Relaxed structures from a DFT study of these cases:
- cleavage on the (10-10) plane of HfS2 (P-3m1); 1T polytype
- the (10-10) surface of HfS2 (P-3m1); 1T polytype

They can include metastable forms, forms that only their symmetry keeps from distorting, and reference structures, such as a clean host or a free molecule. Many lattices were held, and may come from another functional. Learned potentials proposed many of the starting structures, and made any amorphous part.

A slab (5 Hf and 10 S atoms), relaxed in r2SCAN+rVV10 with the first 3 atoms held:
15
Lattice="3.6278 0 0 0 5.8735 0 0 0 27.2" pbc="T T F"
S 0 1.437 12.534
Hf 1.814 0.001 13.581
S 0 4.437 14.628
S 0 1.214 6.056
Hf 1.814 0.287 7.368
S 0 4.544 8.302
S 1.814 1.532 9.459
Hf 0 5.849 10.431
S 1.814 4.44 11.479
S 1.814 1.435 15.684
Hf 0 0.025 16.731
S 1.814 4.343 17.703
S 0 1.331 18.86
Hf 1.814 5.588 19.794
S 0 4.66 21.106

A slab (10 Hf and 20 S atoms), relaxed in r2SCAN+rVV10 with the first 6 atoms held:
30
Lattice="3.6278 0 0 0 11.7471 0 0 0 27.2" pbc="T T F"
S 0 1.437 12.534
S 0 7.31 12.534
Hf 1.814 0 13.581
Hf 1.814 5.874 13.581
S 0 4.437 14.628
S 0 10.31 14.628
S 0 1.276 6.074
S 0 7.149 6.074
Hf 1.814 0.323 7.369
Hf 1.814 6.197 7.369
S 0 4.57 8.286
S 0 10.443 8.286
S 1.814 1.542 9.473
S 1.814 7.416 9.473
Hf 0 5.849 10.429
Hf 0 11.723 10.429
S 1.814 4.44 11.474
S 1.814 10.313 11.474
S 1.814 1.434 15.687
S 1.814 7.307 15.687
Hf 0 0.024 16.733
Hf 0 5.898 16.733
S 1.814 4.332 17.689
S 1.814 10.205 17.689
S 0 1.304 18.876
S 0 7.177 18.876
Hf 1.814 5.55 19.793
Hf 1.814 11.424 19.793
S 0 4.598 21.088
S 0 10.471 21.088

A slab (20 Hf and 40 S atoms), relaxed in r2SCAN+rVV10 with the first 12 atoms held:
60
Lattice="7.2556 0 0 0 11.7471 0 0 0 27.2" pbc="T T F"
S 0 1.437 12.534
S 3.628 1.437 12.534
S 0 7.31 12.534
S 3.628 7.31 12.534
Hf 1.814 0 13.581
Hf 5.442 0 13.581
Hf 1.814 5.874 13.581
Hf 5.442 5.874 13.581
S 0 4.437 14.628
S 3.628 4.437 14.628
S 0 10.31 14.628
S 3.628 10.31 14.628
S 0 1.22 6.057
S 3.628 1.22 6.057
S 0 7.093 6.057
S 3.628 7.093 6.057
Hf 1.814 0.291 7.369
Hf 5.442 0.291 7.369
Hf 1.814 6.165 7.369
Hf 5.442 6.165 7.369
S 0 4.547 8.3
S 3.628 4.547 8.3
S 0 10.42 8.3
S 3.628 10.42 8.3
S 1.814 1.534 9.461
S 5.442 1.534 9.461
S 1.814 7.408 9.461
S 5.442 7.408 9.461
Hf 0 5.85 10.43
Hf 3.628 5.85 10.43
Hf 0 11.724 10.43
Hf 3.628 11.724 10.43
S 1.814 4.44 11.478
S 5.442 4.44 11.478
S 1.814 10.314 11.478
S 5.442 10.314 11.478
S 1.814 1.433 15.684
S 5.442 1.433 15.684
S 1.814 7.307 15.684
S 5.442 7.307 15.684
Hf 0 0.023 16.731
Hf 3.628 0.023 16.731
Hf 0 5.897 16.731
Hf 3.628 5.897 16.731
S 1.814 4.339 17.701
S 5.442 4.339 17.701
S 1.814 10.213 17.701
S 5.442 10.213 17.701
S 0 1.327 18.861
S 3.628 1.327 18.861
S 0 7.2 18.861
S 3.628 7.2 18.861
Hf 1.814 5.582 19.793
Hf 5.442 5.582 19.793
Hf 1.814 11.456 19.793
Hf 5.442 11.456 19.793
S 0 4.654 21.104
S 3.628 4.654 21.104
S 0 10.528 21.104
S 3.628 10.528 21.104

A slab (20 Hf and 40 S atoms), relaxed in r2SCAN+rVV10 with the first 12 atoms held:
60
Lattice="7.2556 0 0 0 11.7471 0 0 0 27.2" pbc="T T F"
S 0 1.438 12.533
S 3.627 1.438 12.533
S 0 7.312 12.533
S 3.627 7.312 12.533
Hf 1.814 0.001 13.58
Hf 5.441 0.001 13.58
Hf 1.814 5.875 13.58
Hf 5.441 5.875 13.58
S 0 4.438 14.627
S 3.627 4.438 14.627
S 0 10.311 14.627
S 3.627 10.311 14.627
S 0 5.993 5.776
S 3.627 5.993 5.776
S 1.814 2.621 6.253
S 5.441 2.621 6.253
Hf 1.814 5.184 7.134
Hf 5.441 5.184 7.134
Hf 0 1.776 7.758
Hf 3.627 1.776 7.758
S 0 11.14 8.014
S 3.627 11.14 8.014
S 0 4.132 8.702
S 3.627 4.132 8.702
S 1.814 7.014 9.026
S 5.441 7.014 9.026
S 1.814 1.699 9.729
S 5.441 1.699 9.729
Hf 0 5.933 10.44
Hf 3.627 5.933 10.44
Hf 0 11.671 10.394
Hf 3.627 11.671 10.394
S 1.814 10.27 11.413
S 5.441 10.27 11.413
S 1.814 4.506 11.53
S 5.441 4.506 11.53
S 1.814 1.37 15.63
S 5.441 1.37 15.63
S 1.814 7.353 15.747
S 5.441 7.353 15.747
Hf 0 11.69 16.72
Hf 3.627 11.69 16.72
Hf 0 5.952 16.766
Hf 3.627 5.952 16.766
S 1.814 4.177 17.431
S 5.441 4.177 17.431
S 1.814 10.609 18.134
S 5.441 10.609 18.134
S 0 1.744 18.458
S 3.627 1.744 18.458
S 0 6.483 19.146
S 3.627 6.483 19.146
Hf 0 4.1 19.402
Hf 3.627 4.1 19.402
Hf 1.814 0.692 20.026
Hf 5.441 0.692 20.026
S 1.814 3.255 20.907
S 5.441 3.255 20.907
S 0 11.63 21.384
S 3.627 11.63 21.384

A slab (10 Hf and 20 S atoms), relaxed in r2SCAN+rVV10 with the first 8 atoms held:
30
Lattice="3.6278 0 0 0 11.7471 0 0 0 28.2" pbc="T T F"
Hf 1.813 0 12.533
Hf 1.813 5.873 12.533
S 3.627 4.437 13.581
S 3.627 10.31 13.581
S 1.813 1.437 14.628
S 1.813 7.31 14.628
Hf 3.627 0 15.675
Hf 3.627 5.873 15.675
S 3.627 2.923 5.231
Hf 1.813 2.824 6.809
S 1.813 0.291 7.455
S 1.813 5.392 7.683
S 3.627 2.701 8.672
Hf 3.627 0.266 9.268
Hf 3.627 5.12 9.436
S 1.813 10.513 10.293
S 1.813 4.084 10.858
S 3.627 7.035 11.12
S 3.627 1.421 11.545
S 1.813 4.453 16.663
S 1.813 10.585 17.089
S 3.627 1.789 17.351
S 3.627 7.108 17.916
Hf 1.813 0.754 18.773
Hf 1.813 5.608 18.94
S 1.813 3.172 19.537
S 3.627 0.482 20.525
S 3.627 5.583 20.754
Hf 3.627 3.049 21.4
S 1.813 2.95 22.978
